Calculated properties

MS-B86bl gives Sr2LaRuO6 (space group P-1) (remark: not the ground state) a net magnetization of 0.30 μB/atom.
PBEsol+SOC predicts that FeRh4 (space group I4/m) (remark: not the ground state) has a net magnetization of 0.65 μB/atom.
PBEsol+SOC gives PdTiTe4 (space group P-3m1) (in the PtPdTe4 lattice) a net magnetization of 0.07 μB/atom.
OFR2 predicts that HfMnRuRh (space group F-43m) has a net magnetization of 1.06 μB/atom.
LDA gives MnSi2 (space group P6422) (on the lattice of VSi2) a net magnetization of 0.34 μB/atom.
WC predicts that ordered Zr0.5Ti0.5Mn2 (space group F-43m) has a net magnetization of 0.36 μB/atom.
r2SCAN gives MnCaSrSeO6 (space group I-4) (remark: not the ground state) a net magnetization of 0.30 μB/atom.
MVS predicts that EuMn2P2 (space group P-3m1) has a net magnetization of 2.43 μB/atom.